First-principles data

| Formula | Symmetry | Case | Theory | Remark | Result |
|---|---|---|---|---|---|
| SiH4 adsorbed on bare Mo(110) | - | coverage 0.89 per nm², intact | r2SCAN+rVV10 | partly dissociated, with a bond stretched by over 18%; at best metastable, as a reacted form is lower in r2SCAN+rVV10 | Bader charge on the adsorbate (net, positive for electron loss) -0.73 e; change in work function on adsorption (ΔΦ) -0.13 eV |
| gas-phase dissociative ionization e⁻ + Sb(vinyl)2 → Sb(vinyl) + C2H3⁺ + 2 e⁻ | - | - | PBE0-D3(BJ)//ωB97X-D3(BJ) | not checked against measurements | E_th (thermochemical, 0 K) 11.40 eV |
| zinc-blende SiGe | F-43m | Cr on Si's site, an ordered alloy, net spin 2 μB at charge 0 and 3 μB at charge -1 | r²SCAN | may be a broken-symmetry spin state; such energies were too low in their lab check | vertical emission energy for recombination of a conduction band electron with the defect in charge state 0 0.14 eV; optical ionization energy (vertical) for electron detrapping from charge -1 0.32 eV; vertical optical emission energy, defect to valence band, charge -1 before capture 0.46 eV; vertical optical ionization energy, hole to the valence band, initial charge state 0 0.64 eV |
| the gas-phase oxidative addition Co(CO)2(NO) + SiH2Cl2 → CoH(SiHCl2)(CO)2(NO) | - | - | r2SCAN-D4//ωB97X-D3(BJ) | the same calculation in ωB97M-V missed its lab check on transition metals' reaction enthalpies; spin-contaminated; the bond is only partly broken in the product | heat of reaction ΔH at 298 K -92.9 kJ/mol |
| adsorbate-free Si(001)-(2x1) | - | band of the Ge-Si stretch of SiH3 bonded to Ge (mixed with the motion of the slab's own bonds; one mode per cell) at the reacting site after the step SiH4(g) → SiH3* + H* (at neighbouring atoms of two dimers in one row (bare Ge and bare Ge)), 2.4 nm² per periodic cell | rev-vdW-DF2 | not checked against measurements; the product may have lower forms | infrared intensity per cell for polarization perpendicular to the surface 0.0 km/mol |
| free pair of neutral magnesium and tantalum atoms | - | best candidate found for the electronic ground state | scalar-relativistic r2SCAN | - | energy of the second-lowest electron configuration found relative to the lowest at r = 2.6 Å 0.17 eV |
| gas-phase reaction CHCCHCCF2 → CHCCHCCF + F | - | - | RPBE//PBE0-D3(BJ) | not checked against measurements | ΔH_rxn at 298 K 438.4 kJ/mol |
| ceria (CeO2) | Fm-3m | interstitial H | DD-RSH-CAM | not checked against measurements | zero-phonon line for hole capture in charge state 0 3.36 eV; structural relaxation energy after a defect of charge 0 captures a hole 1.01 eV; mean phonon energy of the q → q + 1 hole-capture transition with q = 0 64 meV; lower limit on the Huang–Rhys factor for hole capture by a center of charge 0 15.7; classical nonradiative hole-trapping barrier (defect charge 0 before capture) 1.36 eV; free-to-bound emission peak (radiative hole capture, initial q = 0) 2.35 eV |
| amorphous SiO2 film surface with an areal OH density of 4.1/nm² | - | reaction [C4H12NSi]* + Ru(cymene)(chd) → [C4H12NSi]Ru(cymene)* + chd (Ru(cymene)(chd) = (1,3-cyclohexadiene)(p-cymene)ruthenium) at a full inhibitor layer of bis(dimethylamino)dimethylsilane (bound by SiMe2(NMe2)2 + H* → SiC4H12N* + C2H7N; 2.1 per nm²), in-plane cell area 1.45 nm² | ωB97M-V//r2SCAN+rVV10 | not checked against measurements; a spectator ligand has slipped on or left its metal; one patch of a glass that a learned potential made; the slab has a lower form | ΔE, separated reactants → separated products 2.57 eV |
| amorphous mixed oxide of indium, gallium and zinc in the atomic proportions 3:1:1 | - | O atom (bonded to 1 In and 2 Zn; 3.42 Å from the defect) at interstitial H (charge -1; as H on metal; nearest metals Zn at 1.7 Å, In at 1.9 Å, Zn at 2.5 Å, Ga at 3.0 Å and In at 3.1 Å) | r²SCAN | such values missed their lab check; a learned potential made the glass; usually not the lowest form at this charge | electric quadrupole coupling constant C_Q of the O-17 nucleus 3.04 MHz; EFG tensor asymmetry 0.12 |
| [MoCl6]²⁻ in aqueous solution | - | octahedral triplet, two unpaired electrons | ωB97M-V/SMD//B3LYP-D4 with no outer waters | a species may have a lower form | smallest Wiberg bond order among the Mo–Cl bonds 0.63; maximum Mo–Cl Wiberg bond index 0.64 |
| reaction Ti(N(CH3)2)2Cl* → Ti(N(CH3)2)2* + Cl* on Al-terminated γ-TiAl(110) | - | - | r2SCAN+rVV10//rev-vdW-DF2 | the same calculation in rev-vdW-DF2 missed its lab check; the energy of spin polarization is rev-vdW-DF2's; the slab's lower magnetic state isn't used | activation energy (E_a) relative to the adsorbed reactant state 0.65 eV |
| isolated W adatom on Cu(100) whose top layer contains Si at a fraction of 1/4 | - | - | GGA-PBEsol | not checked against measurements; the adatom is metastable, as it's lower once it enters or rearranges the surface; functionals disagree on its spin; the added element's arrangement is assumed | lowest hopping diffusion barrier 1.372 eV; energy barrier for the exchange mechanism with a surface atom 0.030 eV |
| hydroxylated anatase TiO2(001) at a terminal OH coverage of 4.7 nm⁻² | - | C atom (in C11H24HfN3; bonded to H, 2 C and Hf; one of 5 alike) of reacted HfCp(NMe2)3 (turned into C11H24HfN3 (with H from the slab, on O)), surface concentration Γ = 0.78 nm⁻² | PBEsol ΔSCF on r2SCAN+rVV10 geometries | not checked against measurements; the real surface's full reconstruction is left out; other products may be lower | C 1s core-level shift with respect to C bound to H, 2 C and Hf in gas-phase CpHf(NMe2)3 -0.18 eV |
| amorphous indium-zinc oxide (5:1 In:Zn) | - | O atom (bonded to 4 In; 3.11 Å from the defect) at an O vacancy (charge +2; the missing O was bonded to 3 In and 1 Zn; nearest metals Zn at 2.5 Å, In at 2.6 Å, In at 2.7 Å, In at 2.7 Å and In at 3.0 Å) | r²SCAN | such values missed their lab check; a learned potential made the glass | electric quadrupole coupling constant C_Q of the O-17 nucleus 1.34 MHz; EFG tensor asymmetry 0.80 |
| gas-phase reaction Sn(NH2)3(NMe2) → Sn(NH2)3 + NMe2 | - | - | a collision-limit estimate on r2SCAN-D4//PBE0-D3(BJ) | not checked against measurements | log10 of an upper bound on the high-pressure rate constant in s⁻¹ at 200 °C -3.1; log10 of an upper bound on the high-pressure rate constant in s⁻¹ at 300 °C 0.8; log10 of an upper bound on the high-pressure rate constant in s⁻¹ at 400 °C 3.6 |
| the gas-phase abstraction Ir(EtCp)(chd) + OH → Ir(cyclo[CH2CHCHCHCHCH])(EtCp) + H2O | - | chd: 1,3-cyclohexadiene | ωB97M-V//ωB97X-D3(BJ) | this method missed its lab check on activation energies; part of the path wasn't followed, so the barrier may be higher | Δ‡H at 298 K (doublet PES, referenced to separated reactants) -29.3 kJ/mol |
| layer of (100)-oriented o-Hf0.5Zr0.5O2 with an amorphous SiO2 underlayer | - | Hf atom (bonded to 6 O at 2.05 to 2.10 Å; 2.3 Å from the defect's centre; 4.2 Å into the orthorhombic Hf0.5Zr0.5O2 from the interface) at an O vacancy (charge +2; 3.0 Å into the orthorhombic Hf0.5Zr0.5O2 from the interface) in a stack | HSE06 ΔSCF | atoms' shifts narrowly missed their lab check; one small model of the interface; the alloy is an ordered stand-in; the frozen core made Hf's shifts 21% too large in test molecules | core-level Hf 4f binding-energy shift (relative to the mean line inside the orthorhombic Hf0.5Zr0.5O2 without the defect) 0.30 eV |
| reaction Al(CH3CH(CH2)CH3)(EtCp)* → Al(CH3CH(CH2)CH3)* + (EtCp)* on Al/Co-terminated CoAl(110) | - | - | r2SCAN+rVV10//rev-vdW-DF2 | the same calculation in rev-vdW-DF2 missed its lab check; the program warned about an electronic state; the energy of spin polarization is rev-vdW-DF2's; the slab's lower magnetic state isn't used | activation energy (E_a) relative to the adsorbed reactant state 0.51 eV |
| reaction Ti(N(CH3)2)3(Cp)* → Ti(cyclo[CCHCHCHCH])(N(CH3)2)3* + H* on N/Ti-terminated TiN(100) | - | - | rev-vdW-DF2 | this method puts whole depositions too far uphill | reaction energy for separately adsorbed reactants and products -0.73 eV |
| *CH2CN → *CH2 + *CN on the Si-terminated (10-12) facet of TaSi2 | - | - | optB88-vdW//rev-vdW-DF2 | not checked against measurements; the surface itself rearranges | reaction energy for separately adsorbed reactants and products -0.06 eV |
| amorphous mixed oxide of indium, gallium and zinc in the atomic proportions 1:1:4 | - | O atom (bonded to 1 In and 3 Zn; 3.90 Å from the defect) at an O vacancy (charge +2; the missing O was bonded to 1 Ga and 3 Zn; nearest metals Zn at 2.2 Å, Zn at 2.4 Å, Ga at 2.4 Å, Zn at 2.6 Å and Ga at 3.1 Å) | HSE06 on r2SCAN geometries | such values missed their lab check; a learned potential made the glass | electric quadrupole coupling constant C_Q of the O-17 nucleus -3.49 MHz |
| surface decomposition of SiCl2I* to SiClI* + Cl* on the Si termination of tetragonal-phase MoSi2(112) | - | - | optB88-vdW//rev-vdW-DF2 | the same calculation in rev-vdW-DF2 missed its lab check; the saddle has no imaginary mode on a rigid slab | activation energy (E_a) relative to the adsorbed reactant state 0.24 eV |
| an isolated pair of neutral Ar and Te atoms | - | lowest electronic state found, relative to the separate atoms | scalar-relativistic r2SCAN | not checked against measurements | interaction potential at an internuclear distance of 2 Å 3.851 eV; interaction potential at an internuclear distance of 2.2 Å 2.157 eV; interaction potential at an internuclear distance of 2.4 Å 1.501 eV; interaction potential at an internuclear distance of 2.6 Å 0.894 eV; interaction potential at an internuclear distance of 2.8 Å 0.452 eV; interaction potential at an internuclear distance of 3 Å 0.217 eV |
| PH2 adsorbed on Rh(211) | - | - | rev-vdW-DF2 | some starts fell apart, so it may be short-lived | Bader charge on the adsorbate (net) 0.13 e; adsorbate-induced work function change, one adsorbate per 1.07 nm² -0.25 eV; highest-frequency harmonic mode of the adsorbate 2328 cm^-1 |
| formation of neutral [Au(OH)3(H2O)] and H⁺ from the [Au(OH)2(H2O)2]⁺ cation in water | - | - | r2SCAN-D4/SMD//B3LYP-D4 with 12 explicit outer waters | the same calculation in ωB97M-V/SMD missed its lab check; the method's mean absolute error on like measurements is 2.6 log units | acidity constant pK_a at 25 °C 1.1 |
| gaseous InF2 | - | name: indium difluoride | ωB97M-V//ωB97X-D3(BJ) | - | energy change on structural relaxation of the cation after vertical ionization -1.12 eV; energy change on structural relaxation of the anion after vertical electron attachment -0.41 eV |
| zinc-blende GaP | F-43m | vacancy on Ga's site, charge -3, no free-carrier scattering | HSE06 (partly with r2SCAN force constants) + T-matrix and Boltzmann transport | the same calculation in r2SCAN missed its lab check on dopants that give free carriers; the defect's scattering is probably a little low; the change in the bonds probably reaches beyond the atoms calculated; from a small supercell, whose images affect the defect strongly; a lower structure may have been missed; this charge state may not be the stable one | lattice thermal conductivity at room temperature for a defect concentration of 1 × 10¹⁷ cm⁻³ 113 W/(m·K); κ_lat(300 K) at a defect concentration of 1×10¹⁸ cm⁻³ 108 W/(m·K); lattice thermal conductivity (LTC) with 1 × 10^19 defects/cm^3 at room temperature 77.8 W/(m·K); phonon thermal conductivity at room temperature and a defect density of 1 × 10²⁰ cm⁻³ 32.9 W/(m·K); lattice thermal conductivity κ_L (300 K, 1e21 defects/cm³) 11.6 W/(m·K) |
| the gas-phase dissociative electron attachment e⁻ + CH4 → CH3 + H⁻ | - | - | r2SCAN-D4//ωB97X-D3(BJ) | not checked against measurements | E_th (thermochemical, 0 K) 3.57 eV |
| the second intermediate in the aqueous cleavage of the Si-N bond of Si(OH)3-NHSiH3 (a cluster model of silicon nitride) by OH⁻ with N(CH3)4⁺ | - | 3 further explicit waters, etchant at 1 mol/L, its parts already together, associative path; at this point: adduct | ωB97M-V/SMD//B3LYP-D4 | - | Si-N Wiberg bond order (bond to the leaving group) 0.36; IAO charge on the central Si atom 1.85 e; net atomic charge of the leaving N from IAO population analysis -0.94 e |
| β-Si3N4(0001) with 6.0 NH2 and 6.0 NH per nm² | - | N atom (in C6H19HfN4; bonded to 2 C and Hf; one of 2 alike) of the adsorbed product of the step N-Hf(NEtMe)3* + N2H4 → N-Hf(NEtMe)2(NHNH2)* + HNEtMe (earlier: Hf(NEtMe)4 binds at N-H and loses NEtMe as HNEtMe), coverage 0.67 per nm² | r2SCAN+rVV10 | the product may have lower forms | smallest bond length d(N–C) 1.44 Å; maximum N–C bond length 1.45 Å; r(N-Hf) 2.05 Å; z − z(top heavy atom of the adsorbate-free surface) 3.0 Å |
| an O vacancy near the interface of amorphous SiO2 on amorphous InGaZnO4 | - | 5.5 Å into the amorphous SiO2 from interface 1, total charge 0, reaction: Si-Si + H2 → Si-H + H-Si | r²SCAN | one path at one site in one model; may include a change elsewhere in the stack; only H's modes are counted; not checked against measurements | zero-point energy correction to the forward activation energy, with hydrogen 0.053 eV; ZPE correction to the forward barrier (D) 0.038 eV; zero-point energy correction to the reverse barrier for hydrogen -0.103 eV; ZPE correction to the reverse activation energy (D) -0.073 eV; ZPE(final state) − ZPE(initial state), H isotope 0.157 eV; difference in zero-point energy between products and reactants, with deuterium 0.111 eV |